DFT results

monoclinic O7V2Y2 in C2/m, No. 12, (110) facet, 10.7 Å thick film
functional: HISS
remark: doubtful: the cells may be in different spin or electronic states, so their differences needn't come from the stated change
calculated energy gap: 2.00 eV

La4RuIr in Cmmm, (010) surface, 14.2 Å film
functional: r2SCAN
calculated energy gap: 0.00 eV

rhombohedral LaSe5Y4 in R-3m, No. 166
functional: r²SCAN+D3(BJ)
calculated energy gap: 0.00 eV

monoclinic BaGaSb3Sn in P21/m, No. 11, (010) facet, 9.0 Å thick film
functional: r2SCAN
remark: doubtful: the gap is so narrow that the bands may be crossed or inverted
calculated energy gap: 0.02 eV

monoclinic S3SeSnZr in Cm, No. 8, freestanding sheet, 1L
functional: rev-vdW-DF2
calculated energy gap: 0.00 eV

Zn8Se4Te3S in R3m
functional: HSE06
calculated energy gap: 1.65 eV

AuIn, thin film exposing the (001) face, thickness ≈ 13 Å, Sn substituted for the outermost In
functional: r2SCAN
calculated energy gap: 0.00 eV

orthorhombic Al3PtTaTi in Amm2, No. 38
functional: HISS
calculated energy gap: 0.00 eV

monoclinic tantalum diarsenide in C2/m, No. 12, (010) facet, 6.7 Å thick film
functional: HSE06
calculated energy gap: 0.00 eV

rhombohedral I3InSn in R-3, No. 148, (11-20) facet, 8.0 Å thick film
functional: SCAN
calculated energy gap: 2.20 eV

triclinic HfMo2O10Zr in P-1, No. 2
functional: r2SCAN
calculated energy gap: 2.49 eV

Fe3CoPt4 in P4/mmm, (110) surface, 5.7 Å film
functional: WC
calculated energy gap: 0.00 eV

tetragonal CoCu2Zr in I4/mmm, No. 139, (100) facet, 3.6 Å thick film
functional: r2SCAN
calculated energy gap: 0.00 eV

trigonal CaMg2S3 in P-3m1, No. 164
functional: HSE06
calculated energy gap: 3.86 eV

Hf3Zn2In in P4/mmm
functional: HSEsol
calculated energy gap: 0.00 eV

rhombohedral AgAu6Sn8 in R-3, No. 148, (11-20) facet, 8.1 Å thick film
functional: HSE06
calculated energy gap: 0.00 eV